Sn₃Ge₅SeTe₇ in P1, #1; DFT (PBEsol); unit-cell parameter a: 4.234 Å; unit cell dimension b: 7.478 Å; unit cell dimension c: 14.07 Å
AuGeAs2 in I-42d, Cu substituting for Au, 1 in 8; r2SCAN meta-GGA; unit-cell parameter a: 5.807 Å; unit cell dimension c: 11.10 Å; average of the 4 shortest interatomic distances from the doping site: 2.378 Å; relative change in volume per atom: -1.340 %
Pd₄Au₃Sn₂ in C2/m, #12; r2SCAN meta-GGA; unit-cell parameter a: 8.661 Å; unit cell dimension b: 4.170 Å; unit cell dimension c: 8.666 Å; density ρ: 13.64 g/cc; ⟨dNN⟩: 2.772 Å; interaxial angle β in the conventional cell: 102.8 degrees
In₆AlP₄As₃ in Cm, #8; r2SCAN meta-GGA; unit-cell parameter a: 7.258 Å; unit cell dimension b: 4.190 Å; unit cell dimension c: 24.13 Å
Sc₄SbTe₃ in Cmmm, #65; r2SCAN meta-GGA; unit-cell parameter a: 8.351 Å; unit cell dimension b: 11.80 Å; unit cell dimension c: 4.164 Å; density ρ: 5.539 g/cc; ⟨dNN⟩: 2.912 Å; mean nearest-neighbour (NN) distance of antimony for a coordination number of 6: 2.880 Å
BaHf₂O₅ in C2/m, #12, As_O (site 3 of 8), 1 in 30; HSE06 hybrid DFT; unit-cell parameter a: 18.74 Å; unit cell dimension b: 4.145 Å; unit cell dimension c: 9.866 Å; average of the 3 shortest interatomic distances from the doping site: 2.560 Å; relative change in volume per atom: 4.241 %
CaB₂SiO₆ in R3̄, #148, Ga_B, 25% Ga; r2SCAN meta-GGA; unit-cell parameter a: 4.730 Å; unit cell dimension c: 15.53 Å; average of the 3 shortest interatomic distances from the doping site: 1.817 Å; relative change in volume per atom: 6.071 %
MgAuInTe₃ in P1, #1; HSE06 hybrid DFT; unit-cell parameter a: 4.585 Å; unit cell dimension b: 6.424 Å; unit cell dimension c: 7.870 Å; density ρ: 5.948 g/cc; ⟨dNN⟩: 2.761 Å; mean nearest-neighbour (NN) distance of gold for a coordination number of 4: 2.755 Å